First-principles data

β-N<sub>4</sub>Si<sub>3</sub>, phosphorus-boron pair (PSi–BSi), charge -1, spin 1/2, about C1 symmetry, nucleus: P with 4 N at 1.67 to 1.79 Å, part of the defect and with the most spin; HSE06 (remark: this charge is never the stable one; the isotropic part lacks core polarization); ³¹P A-tensor principal component of least magnitude 665 MHz; ³¹P A-tensor principal component of second-largest magnitude 667 MHz; ³¹P HFC A<sub>zz</sub> (principal value of largest magnitude) 1002 MHz
zinc-blende InP (F-43m), vacancy of P, charge +2, spin 1/2, about C3v symmetry, nucleus: P with 4 In at 2.51 to 2.59 Å, 5.05 Å from the atom with the most spin, mean of 3 alike; HSE06 (remark: this charge is never the stable one; the isotropic part lacks core polarization); ³¹P A-tensor principal component of least magnitude -1.17 MHz; ³¹P A-tensor principal component of second-largest magnitude -2.08 MHz; ³¹P HFC A<sub>zz</sub> (principal value of largest magnitude) 14.2 MHz
GaP, phosphorus self-interstitial (P<sub>i</sub>), charge 0, spin 1/2, about Cs symmetry, nucleus: P with 4 Ga at 2.36 to 2.39 Å, 3.12 Å from the atom with the most spin, mean of 2 alike; HSE06 (remark: the isotropic part lacks core polarization); ³¹P A-tensor principal component of least magnitude 103 MHz; ³¹P A-tensor principal component of second-largest magnitude 104 MHz; ³¹P HFC A<sub>zz</sub> (principal value of largest magnitude) 124 MHz
wurtzite ZnO (P63mc), P on O's site, charge 0, spin 1/2, about C1 symmetry, nucleus: P with 4 Zn at 2.26 to 2.29 Å, part of the defect and with the most spin; HSE06 (remark: the isotropic part lacks core polarization); ³¹P A-tensor principal component of least magnitude -195 MHz; ³¹P A-tensor principal component of second-largest magnitude -196 MHz; ³¹P HFC A<sub>zz</sub> (principal value of largest magnitude) 454 MHz
Si2N2O (Cmc21), P on Si's site next to interstitial H, charge -1, spin 1/2, about C1 symmetry, nucleus: P with 1 O at 1.63 Å and 1 N at 1.76 Å, part of the defect and with the most spin; HSE06 (remark: this charge is never the stable one; the isotropic part lacks core polarization); ³¹P A-tensor principal component of least magnitude -43.6 MHz; ³¹P A-tensor principal component of second-largest magnitude -79.1 MHz; ³¹P HFC A<sub>zz</sub> (principal value of largest magnitude) 865 MHz
zincblende GeSi, vacancy-phosphorus pair (VSi–PGe), an ordered alloy, charge -2, spin 1/2, about Cs symmetry, nucleus: P with 3 Si at 2.30 Å, part of the defect, 3.66 Å from the atom with the most spin; HSE06 (remark: the isotropic part lacks core polarization); ³¹P A-tensor principal component of least magnitude -7.95 MHz; ³¹P A-tensor principal component of second-largest magnitude -8.89 MHz; ³¹P HFC A<sub>zz</sub> (principal value of largest magnitude) -9.89 MHz
wurtzite AlN (P63mc), P on N's site, charge +1, spin 1/2, about C3v symmetry, nucleus: P with 4 Al at 2.22 to 2.42 Å, part of the defect and with the most spin; HSE06 (remark: the isotropic part lacks core polarization); ³¹P A-tensor principal component of least magnitude -167 MHz; ³¹P A-tensor principal component of second-largest magnitude -167 MHz; ³¹P HFC A<sub>zz</sub> (principal value of largest magnitude) 458 MHz
GaN, substitutional phosphorus impurity at the nitrogen site (PN), charge +1, spin 1/2, about C1 symmetry, nucleus: P with 4 Ga at 2.23 to 2.29 Å, part of the defect and with the most spin; HSE06 (remark: the isotropic part lacks core polarization); ³¹P A-tensor principal component of least magnitude -119 MHz; ³¹P A-tensor principal component of second-largest magnitude -122 MHz; ³¹P HFC A<sub>zz</sub> (principal value of largest magnitude) 327 MHz
4H-CSi, vacancy-phosphorus pair (VC–PSi), 4H polytype, charge 0, spin 1/2, on the quasi-cubic site of C and the quasi-cubic site of Si, about Cs symmetry, nucleus: P with 3 C at 1.85 to 1.86 Å, part of the defect, 3.13 Å from the atom with the most spin; HSE06 (remark: the isotropic part lacks core polarization); ³¹P A-tensor principal component of least magnitude -13.3 MHz; ³¹P A-tensor principal component of second-largest magnitude -20.9 MHz; ³¹P HFC A<sub>zz</sub> (principal value of largest magnitude) -31.3 MHz